{"formula": "Ag2TeO3", "sg": "P21/c", "xc": "DD-r²SCANH with spin-orbit coupling", "DD-r2SCANH minimum direct gap minus fundamental gap [eV]": 0.17}
{"formula": "PrGeSi (001) surface", "sg": "#74", "xc": "r2SCAN meta-GGA", "surface energy γ [J/m²]": 0.65}
{"formula": "α-Cu3V2O8", "sg": "#2", "xc": "r²SCAN+U", "largest site-resolved magnetic moment [μB]": 0.72, "magnetisation μ_0M [T]": 0.00, "energy by which FM order is favored over the best competing order [meV per magnetic atom]": -5}
{"formula": "Y3Pd4", "sg": "#148", "xc": "r2SCAN meta-GGA", "crystal density [g/cc]": 7.98, "energy relative to competing phases [meV/atom]": -8, "cohesive energy [eV/atom]": 5.04, "D(E_F) [per eV per atom]": 0.39}